Calculated properties

[DFT (r2SCAN)] a Σ17(410) grain boundary in Cu, second form, with S in hole 1 and S in hole 3: segregation energy per defect = -1.34 eV, grain boundary excess volume = 1.49 Å, specific resistance γ_R = 1.253 fΩ m²
[LDA (Quantum ESPRESSO, on a learned potential's structure)] a (10-11) grain boundary in Ru with its roomy atom taken out, in a 2-fold cell: segregation energy per defect = 0.145 eV, grain boundary energy = 2.69 J/m^2
[PET-MAD (a learned potential)] Ru Σ7(0001) twist grain boundary with S substituted at the loose site: segregation energy per defect = -1.21 eV, grain boundary energy = 0.657 J/m^2, grain boundary excess volume = 0.389 Å
[PET-MAD (a learned potential)] Σ3(112) boundary in molybdenum containing an interstitial sulfur impurity at site 1: segregation energy per defect = -1.23 eV, grain boundary energy = -1.03 J/m^2, grain boundary excess volume = 1.06 Å